First-principles data

crystal & case & functional & remark & binding energy of occupied level 25 counted down from the HOMO, degenerate levels counted once [eV] \\
\hline
gaseous BMe2(acac) & name: (acetylacetonato)dimethylborane & G0W0@ωB97X-D3(BJ)//ωB97X-D3(BJ) & not checked against measurements & 32.9 \\